First-principles data

Crystal	Symmetry	System	Method	Remark	Relative energy vs. the P2/c polymorph [meV per atom]
M'-YTaO4	P2/c	initial space group Pc	MACE-MPA-0 (machine-learned potential)	-	0.00
SnGe	P63/mmc	-	WC	doubtful: it includes the strain energy of another functional's geometry	48.43
YNbO4	P2/c	initial space group Pc	LDA	doubtful: it includes the strain energy of another functional's geometry	0.01
ZnSnO3	Pnma	-	MACE-MPA-0 (machine-learned potential)	-	-103.4
PbSn	Pm-3m	-	LDA (VWN)	doubtful: it includes the strain energy of another functional's geometry	-13.38
CoFe	R-3m	-	PET-OMat-S (machine-learned potential)	-	56.90
SiSn	P6_3mc	-	optB88-vdW	doubtful: it includes the strain energy of another functional's geometry	-142.8
LuTaO4	Pc	-	PBE	doubtful: it includes the strain energy of another functional's geometry	30.63